{"compound": "Ti2AlN (titanium aluminum nitride)", "space_group": "P63/mmc, No. 194", "system": "bound O–vacancy pair, with the vacancy on the Al site,, oxygen with 3 Ti in its first coordination shell", "method": "r2SCAN+rVV10 on rescaled r2SCAN geometries", "remark": "not checked against measurements", "binding energy Eb between the vacancy and the O interstitial (zero-point vibrations omitted, positive if binding is favourable) [eV]": 0.72, "O–vacancy binding energy (relative to interstitial O, positive for attraction, with r2SCAN ZPE correction) [eV]": 0.72}
{"compound": "titanium silicon carbide (Ti3SiC2)", "space_group": "P63/mmc, No. 194", "system": "bound O–vacancy pair, with the vacancy on the C site,, oxygen with 6 Ti in its first coordination shell", "method": "r2SCAN", "remark": "not checked against measurements; the lowest interstitial has a host atom off its site, which may take a high barrier to reach", "binding energy Eb between the vacancy and the O interstitial (zero-point vibrations omitted, positive if binding is favourable) [eV]": 3.43, "vacancy trapping energy of interstitial oxygen with zero-point correction (positive when trapping is favorable) [eV]": 3.43}